DFT results

Formula, Symmetry, Case, experiment, Method, Remark, Result
Fe5Al3, No. 229, -, -, EAM (force field), without LO-TO splitting, maximum zone-center phonon frequency (no LO-TO splitting) 361 cm-1
Bi2STeF2, No. 156, -, -, HSE06+D3, -, wavenumber of the lowest-lying optical phonon at the Brillouin zone centre (negative if imaginary) 20.94 cm-1
ZrAuCl6, P-1, -, -, r²SCAN+D3(BJ), -, longest Au bond length in the first coordination shell 2.445 Å
SrPb4Se4S, No. 71, -, -, r²SCAN+rVV10+SOC, -, SrPb4Se5–SrPb4S5 mixing energy (Immm endmembers as reference) 1.194 meV/atom
ScAlN2, No. 141, (110)-plane biaxial strain: -4.5%, -, HSE06, -, calculated direct band gap 1.622 eV; strain energy 79.96 meV/atom; mean in-plane normal stress in the tension-positive convention -30.34 GPa
Sr2IrCd, No. 8, (001)-plane biaxial strain: +1.5%, -, HSE06, -, calculated E_gap 0.00 eV
strontium molybdate(VI), No. 11, -, SrMoO4 (I41/a): formation enthalpy = -370.3 kcal/mol (298 K), HSE06, -, ΔE_f -2.50 eV atom⁻¹
ZrNiAl, P63/mmc, -, -, HSE06, -, calculated E_gap 0.00 eV
C3FN, No. 11, -, -, DD-r²SCANH, -, calculated E_gap 8.45 eV
Sr3Sc2O5S, No. 123, -, -, r2SCAN, -, mass density 4.319 g/cc; average nearest-neighbor distance ⟨d_NN⟩ 2.308 Å; cell parameter a 4.069 Å; lattice parameter c 10.80 Å; S-site bond length averaged over the 22 nearest neighbours 3.627 Å
I8BrCl3, No. 1, -, -, r²SCAN+D3(BJ), -, volume per atom 40.5 Å³/atom
Ag2BC2, No. 139, in the Mg2BC2 lattice, -, HSE12, -, DOS near E_F (about ±0.2 eV) 0.291 states/eV per atom
Hg4SeTe3, R3m, -, -, LDA, -, volume per atom 32.4 Å³/atom
Pt5Al, No. 189, -, -, PBEsol, -, calculated E_gap 0.00 eV
AuInSb2, P4/mmm, -, -, PBEsol, -, ΔE_f 0.10 eV atom⁻¹
TiZrCN, R3m, -, -, r2SCAN, -, volume per atom 11.2 Å³/atom
LaZrAs, P4/nmm, -, -, r2SCAN, -, calculated E_gap 0.00 eV
BaMnNiSb2, No. 22, -, -, vdW-DF-cx, -, DOS near E_F (about ±0.4 eV) 0.668 states/eV per atom; spin polarisation of the electronic states near the Fermi level -6.26 %; max. atomic spin moment m_s 3.212 μ_B
MgAgAs-type LuNiSb, -, at 2 GPa, -, PET-OMAD-S (machine-learned potential), without LO-TO splitting, maximum zone-center phonon frequency (no LO-TO splitting) 190 cm-1
MgAcSiBr, No. 166, in the MgAcGeBr lattice, -, vdW-DF2, -, calculated direct band gap 1.163 eV
CoNi2Ga3, P4/mmm, at 2 GPa, -, PBEsol, -, DOS near E_F (about ±0.2 eV) 0.545 states/eV per atom
Ti3Au, No. 123, -, -, BEEF-vdW, -, DOS near E_F (about ±0.2 eV) 1.041 states/eV per atom; Fermi velocity averaged over the Fermi surface 2.014 10⁵ m/s
Sr2Pd, No. 139, -, -, r2SCAN, -, calculated E_gap 0.00 eV
Ru7Al, No. 42, -, -, LDA, -, DOS near E_F (about ±0.2 eV) 0.905 states/eV per atom
CsRb2InI6, No. 146, -, -, PET-MAD-S 1.6+D3(BJ) (machine-learned potential), -, K_0 11 GPa
LaPtZnAl2, I4mm, on the lattice of SrPtZnAl2, -, r2SCAN, -, DOS near E_F (about ±0.2 eV) 0.540 states/eV per atom; direction-averaged Drude plasma frequency 4.728 eV; Drude plasma frequency for light polarized in the basal plane 5.083 eV; intraband plasma energy for polarisation parallel to the c axis 3.921 eV; ⟨ρλ⟩ (orientational average) 13.60 10⁻¹⁶ Ω m²; ρλ figure of merit for basal-plane transport 11.59 10⁻¹⁶ Ω m²
Rh2Ni3, No. 71, (100)-plane biaxial strain: -0.5%, -, SevenNet-l3i5 (machine-learned potential), -, strain energy 0.691 meV/atom; mean in-plane normal stress in the tension-positive convention -1.778 GPa
Na2CdSnTe4, No. 82, -, -, PBEsol, -, calculated direct band gap 1.109 eV
Ag2ZnSiTe4, No. 82, -, -, PBEsol, -, ΔE_f -0.13 eV atom⁻¹
Rb4OCl2, I4/mmm, -, -, PBEsol, doubtful, mean electronic dielectric constant ε_∞ 2.728; polarization-averaged long-wavelength refractive index 1.652
CaZnSi2, No. 166, -, -, r²SCAN-L, -, volume per atom 19.5 Å³/atom
Mg2Cd4S3Se3, No. 156, at 4.5 GPa, -, r2SCAN, -, change in cell volume -6.816 %